DFT results

Al(CH$_3$)$_2$ClI on the Al/Cu-terminated (101) facet of the θ phase of CuAl$_2$
functional: rev-vdW-DF2
net adsorbate charge (Bader partitioning of the electron density): -0.76 e
ΔΦ$_{ads}$ at an area of 1.41 nm² per adsorbate: -0.23 eV
highest harmonic vibrational frequency of the adsorbate: 3017 cm^-1

adsorbed Pt(CO) on Pt(111)
functional: rev-vdW-DF2
net adsorbate charge (Bader partitioning of the electron density): 0.08 e
ΔΦ$_{ads}$ at an area of 1.29 nm² per adsorbate: -0.11 eV
highest harmonic vibrational frequency of the adsorbate: 2024 cm^-1

AlH(N(CH$_3$)$_2$) on RuAl(110) terminated by both Al and Ru
functional: rev-vdW-DF2
net adsorbate charge (Bader partitioning of the electron density): 0.79 e
ΔΦ$_{ads}$ at an area of 1.01 nm² per adsorbate: -0.35 eV
highest harmonic vibrational frequency of the adsorbate: 2988 cm^-1

adsorbed BCl$_3$ on an unsupported MoSe$_2$ monolayer, undissociated, 0.66 molecules/nm²
functional: r2SCAN+rVV10
Bader net charge on the adsorbed molecule or its fragments: -0.02 e
vacuum level shift ΔE$_{vac}$ due to adsorption: -0.01 eV

SiHCl$_2$ adsorbed on the (100) face of CoSi terminated by both cobalt and silicon and already bearing 13.7 silicon adatoms per square nanometer, supercell area of 1.17 nm²
functional: rev-vdW-DF2
net adsorbate charge (Bader partitioning of the electron density): -0.16 e
adsorption-induced work function shift Δφ: 0.31 eV
highest harmonic vibrational frequency of the adsorbate: 2160 cm^-1

iPrOH adsorbed on bare Ni(111), coverage 1.20 per nm², intact
functional: r2SCAN+rVV10
Bader net charge on the adsorbed molecule or its fragments: 0.01 e
ΔWF on adsorption: -1.10 eV
size of the Hirshfeld-partitioned spin moment on the adsorbed species: 0.02 μB

adsorbed SiH$_2$I$_2$ on bare Cu(100), undissociated, 0.99 molecules/nm²
functional: r2SCAN+rVV10
remark: at best metastable, as a reacted form is lower in r2SCAN+rVV10
Bader net charge on the adsorbed molecule or its fragments: -0.24 e
ΔWF on adsorption: -0.17 eV

CH$_2$CH$_2$OH adsorbed on the (111) face of rhodium with an existing adlayer of 1.9 acac/nm², 1.57 nm² cell, acac: acetylacetonate
functional: rev-vdW-DF2
net adsorbate charge (Bader partitioning of the electron density): -0.07 e
adsorption-induced work function shift Δφ: -0.16 eV
highest harmonic vibrational frequency of the adsorbate: 2971 cm^-1

SiBr$_4$ adsorbed on clean cubic TaN(100) (distorted), undissociated, 0.65 molecules/nm²
functional: r2SCAN+rVV10
remark: partly dissociated, with a bond stretched by over 18%; the thin slab distorts; the surface is metastable, as it has a lower form; at best metastable, as a reacted form is lower in r2SCAN+rVV10
Bader net charge on the adsorbed molecule or its fragments: -1.05 e
ΔWF on adsorption: 1.00 eV

ZnEt2 adsorbed on bare zinc-blende ZnS(110), undissociated, 0.82 molecules/nm²
functional: r2SCAN+rVV10
Bader net charge on the adsorbed molecule or its fragments: 0.08 e
vacuum level shift ΔE$_{vac}$ due to adsorption: -0.55 eV

Cr(CO)$_6$ adsorbate on a bare m-ZrO$_2$(-111) slab, undissociated, 0.75 molecules/nm²
functional: r2SCAN+rVV10
Bader net charge on the adsorbed molecule or its fragments: -0.21 e
vacuum level shift ΔE$_{vac}$ due to adsorption: 0.55 eV

HI adsorbed on a (110) molybdenum surface already carrying 2.3 ethylcyclopentadienyl ligands per square nanometer, supercell area of 1.75 nm²
functional: rev-vdW-DF2
remark: an adsorbed state may be short-lived; only a state on top of the layer, and a chemisorbed one may have been missed
net adsorbate charge (Bader partitioning of the electron density): -0.01 e
adsorption-induced work function shift Δφ: 0.11 eV
highest harmonic vibrational frequency of the adsorbate: 2107 cm^-1

Si$_3$H$_8$ adsorbed on Si-terminated TaSi$_2$(10-12) precovered with 15.7 F per nm², supercell area of 1.53 nm²
functional: rev-vdW-DF2
remark: the surface itself rearranges; the layer rearranges into a lower form than its reference; an adsorbed state may be short-lived; it may split as it lands; the layer has a lower arrangement that the search missed; the search may have missed a lower arrangement of the layer; may include a further rebuilding of the surface
net adsorbate charge (Bader partitioning of the electron density): 0.13 e
adsorption-induced work function shift Δφ: -0.39 eV
highest harmonic vibrational frequency of the adsorbate: 2192 cm^-1

H$_2$O$_2$ on the bare (10-10) surface of wurtzite ZnO, undissociated, 0.75 molecules/nm²
functional: r2SCAN+rVV10
Bader net charge on the adsorbed molecule or its fragments: -0.02 e
vacuum level shift ΔE$_{vac}$ due to adsorption: 0.05 eV

CH3NC(CH3)NC adsorbed on Co(0001)
functional: rev-vdW-DF2
net adsorbate charge (Bader partitioning of the electron density): -0.66 e
ΔΦ$_{ads}$ at an area of 0.85 nm² per adsorbate: -1.01 eV
highest harmonic vibrational frequency of the adsorbate: 3067 cm^-1

NH$_3$ on the (211) surface of iridium precovered with 14.6 fluorine atoms per nm², supercell area of 1.09 nm²
functional: rev-vdW-DF2
remark: the layer has a lower arrangement that the search missed
net adsorbate charge (Bader partitioning of the electron density): 0.40 e
adsorption-induced work function shift Δφ: -0.01 eV
highest harmonic vibrational frequency of the adsorbate: 3360 cm^-1

Al(CH3)2Cl adsorbed on Al/Co-terminated CoAl(110) precovered with 6.6 CH3 per nm², 0.91 nm² cell
functional: rev-vdW-DF2
remark: the layer rearranges into a higher form than its reference, and a lower one may exist; an adsorbed state may be short-lived
net adsorbate charge (Bader partitioning of the electron density): -0.21 e
adsorption-induced work function shift Δφ: 0.49 eV
highest harmonic vibrational frequency of the adsorbate: 2998 cm^-1

Ru(Me-amd)(CO) adsorbed on Ru(10-15) precovered with 11.8 O per nm², 1.35 nm² cell, Me-amd: N,N'-dimethylacetamidinate
functional: rev-vdW-DF2
remark: the search may have missed a lower arrangement of the layer
net adsorbate charge (Bader partitioning of the electron density): 1.06 e
adsorption-induced work function shift Δφ: -1.17 eV
highest harmonic vibrational frequency of the adsorbate: 3067 cm^-1

aniline adsorbed on bare anatase TiO2(001), coverage 0.78 per nm², intact
functional: r2SCAN+rVV10
remark: the real surface's reconstruction is left out; the surface is metastable, as it has a lower form; a bond of the surface opens
Bader net charge on the adsorbed molecule or its fragments: 0.14 e
vacuum level shift ΔE$_{vac}$ due to adsorption: -0.29 eV

Ti(N(CH3)2)2(HCl)N adsorbed on N/Ti-terminated TiN(100)
functional: rev-vdW-DF2
remark: some starts fell apart, so it may be short-lived
net adsorbate charge (Bader partitioning of the electron density): -0.67 e
ΔΦ$_{ads}$ at an area of 1.07 nm² per adsorbate: -0.36 eV

CH$_3$C(CH$_2$)CH$_2$ on the Hf/N-terminated (100) surface of HfN
functional: rev-vdW-DF2
net adsorbate charge (Bader partitioning of the electron density): -0.67 e
ΔΦ$_{ads}$ at an area of 1.03 nm² per adsorbate: 0.04 eV
highest harmonic vibrational frequency of the adsorbate: 3060 cm^-1

acac adsorbed on Al-terminated Ni2Al3(10-11), acac: acetylacetonate
functional: rev-vdW-DF2
net adsorbate charge (Bader partitioning of the electron density): -2.54 e
ΔΦ$_{ads}$ at an area of 1.21 nm² per adsorbate: -0.40 eV
highest harmonic vibrational frequency of the adsorbate: 3045 cm^-1

AlI$_3$ adsorbed on the mixed aluminum/iridium-terminated (110) face of IrAl already covered with 2.9 CH$_2$CHCH$_2$ species per square nanometer, supercell area of 1.02 nm²
functional: rev-vdW-DF2
net adsorbate charge (Bader partitioning of the electron density): 0.18 e
adsorption-induced work function shift Δφ: 1.14 eV
highest harmonic vibrational frequency of the adsorbate: 348 cm^-1

DMA/IrO$_2$(110), bare surface, undissociated, 0.83 molecules/nm²
functional: r2SCAN+rVV10
remark: the thin slab distorts
Bader net charge on the adsorbed molecule or its fragments: 0.31 e
ΔWF on adsorption: -0.98 eV

MeOH adsorbed on bare β-Si3N4(10-10), undissociated, 0.76 molecules/nm²
functional: r2SCAN+rVV10
Bader net charge on the adsorbed molecule or its fragments: 0.02 e
vacuum level shift ΔE$_{vac}$ due to adsorption: -1.35 eV

N/Ge(100)-(2×1) (atomic adsorption, each dimer precovered with one SH and one H, all SH on one side of the row), 0.78 adsorbates per nm²
functional: r2SCAN+rVV10
remark: at best metastable, as a reacted form is lower in r2SCAN+rVV10; a bond of the surface opens
Bader net charge on the adsorbed molecule or its fragments: -1.23 e
vacuum level shift ΔE$_{vac}$ due to adsorption: 0.19 eV
size of the Hirshfeld-partitioned spin moment on the adsorbed species: 0.52 μB

ScBr$_3$ adsorbed on the mixed aluminum/scandium-terminated (111) face of Al$_3$Sc already covered with 5.2 C$_2$H$_5$ species per square nanometer, supercell area of 1.16 nm²
functional: rev-vdW-DF2
net adsorbate charge (Bader partitioning of the electron density): -0.08 e
adsorption-induced work function shift Δφ: 1.58 eV
highest harmonic vibrational frequency of the adsorbate: 332 cm^-1

Cl adsorbed on the Si-terminated (112) surface of tetragonal WSi$_2$ with 12.9 preadsorbed O atoms per nm², supercell area of 1.24 nm²
functional: rev-vdW-DF2
remark: the surface itself rearranges; may include a further rebuilding of the surface
net adsorbate charge (Bader partitioning of the electron density): -0.73 e
adsorption-induced work function shift Δφ: -0.18 eV
highest harmonic vibrational frequency of the adsorbate: 381 cm^-1

SiHCl$_3$ adsorbed on Si-terminated NiSi$_2$(111) precovered with 8.7 Cl per nm², supercell area of 1.15 nm²
functional: rev-vdW-DF2
remark: the surface itself rearranges
net adsorbate charge (Bader partitioning of the electron density): 0.01 e
adsorption-induced work function shift Δφ: -0.25 eV
highest harmonic vibrational frequency of the adsorbate: 2235 cm^-1

CoCp(CO)2 adsorbed on a free monolayer of h-BN, undissociated, 0.74 molecules/nm²
functional: r2SCAN+rVV10
Bader net charge on the adsorbed molecule or its fragments: -0.01 e
vacuum level shift ΔE$_{vac}$ due to adsorption: -0.30 eV

O$_2$ on vicinal-silanol-terminated α-quartz SiO$_2$(10-10) (7.6 silanols per nm²), undissociated, 0.76 molecules/nm²
functional: r2SCAN+rVV10
Bader net charge on the adsorbed molecule or its fragments: -0.01 e
vacuum level shift ΔE$_{vac}$ due to adsorption: -0.03 eV
size of the Hirshfeld-partitioned spin moment on the adsorbed species: 1.98 μB

SiH$_2$CH$_3$ adsorbed on Si-terminated PtSi(011) (axes b < a < c) precovered with 15.8 Si per nm², supercell area of 1.58 nm²
functional: rev-vdW-DF2
remark: the surface itself rearranges; the layer rearranges into a lower form than its reference; the search may have missed a lower arrangement of the layer
net adsorbate charge (Bader partitioning of the electron density): 0.19 e
adsorption-induced work function shift Δφ: -0.06 eV
highest harmonic vibrational frequency of the adsorbate: 3020 cm^-1